Compound & System & Functional & Remark & Thermochemical threshold at 0 K [eV] \\
\hline
gas-phase ion-pair formation e⁻ + Si(vinyl)F → Si(vinyl)⁺ + F⁻ + e⁻ & - & CCSD(T)//ωB97X-D3(BJ) & not checked against measurements & 9.75 \\
the gas-phase ion-pair formation e⁻ + C3F3 → CF2⁺ + C2F⁻ + e⁻ & parent molecule: trifluoropropargyl radical & PBE0-D3(BJ)//ωB97X-D3(BJ) & not checked against measurements & 12.53 \\